We ran DD-r2SCANH with spin-orbit coupling on BiMg2O6As (space group Cmcm, no. 63) and found that its excess of the least direct gap over the band gap by DD-r2SCANH is 0.00 eV. When CaAs2O6 (space group P-31m, no. 162) is calculated with DD-r2SCANH with spin-orbit coupling, the excess of the least direct gap over the band gap by DD-r2SCANH is 0.29 eV. When W2LaRbO8 (space group C2/m, no. 12) is calculated with DD-r2SCANH with spin-orbit coupling, the excess of the least direct gap over the band gap by DD-r2SCANH is 0.03 eV. We ran DD-r2SCANH with spin-orbit coupling on Ba2MgO3 (space group C2/c) and found that its excess of the least direct gap over the band gap by DD-r2SCANH is 0.00 eV. When paraelectric LiNbO3 (space group R-3c) is calculated with DD-r2SCANH with spin-orbit coupling, the excess of the least direct gap over the band gap by DD-r2SCANH is 0.06 eV. When LiNbO3-type ZnSnO3 (space group R3c) is calculated with DD-r2SCANH with spin-orbit coupling, the excess of the least direct gap over the band gap by DD-r2SCANH is 0.00 eV. We ran DD-r2SCANH with spin-orbit coupling on BeCu2GeS4 (space group I-42m, no. 121) and found that its excess of the least direct gap over the band gap by DD-r2SCANH is 0.09 eV. When BiAlB2O6 (space group R-3, no. 148) is calculated with DD-r2SCANH with spin-orbit coupling, the excess of the least direct gap over the band gap by DD-r2SCANH is 0.16 eV. When Ba2MgUO6 (space group Fm-3m) is calculated with DD-r2SCANH with spin-orbit coupling, the excess of the least direct gap over the band gap by DD-r2SCANH is 0.01 eV. When CaSiO3 (space group P21/c, no. 14) is calculated with DD-r2SCANH, the excess of the least direct gap over the band gap by DD-r2SCANH is 0.02 eV. When Tl2Se3O9 (space group P21/c, no. 14) is calculated with DD-r2SCANH with spin-orbit coupling, the excess of the least direct gap over the band gap by DD-r2SCANH is 0.00 eV. We ran DD-r2SCANH with spin-orbit coupling on InNb3O9 (space group P21) and found that its excess of the least direct gap over the band gap by DD-r2SCANH is 0.13 eV. We ran DD-r2SCANH on Al4SiC4 (space group P63mc, no. 186) and found that its excess of the least direct gap over the band gap by DD-r2SCANH is 0.72 eV. When Al2Ge2O7 (space group P21/c, no. 14) is calculated with DD-r2SCANH with spin-orbit coupling, the excess of the least direct gap over the band gap by DD-r2SCANH is 0.00 eV. We ran DD-r2SCANH with spin-orbit coupling on chalcopyrite CuGaSe2 (space group I-42d) and found that its excess of the least direct gap over the band gap by DD-r2SCANH is 0.00 eV. When ScAgBa2O4 (space group P4/mmm, no. 123) is calculated with DD-r2SCANH with spin-orbit coupling, the excess of the least direct gap over the band gap by DD-r2SCANH is 0.19 eV.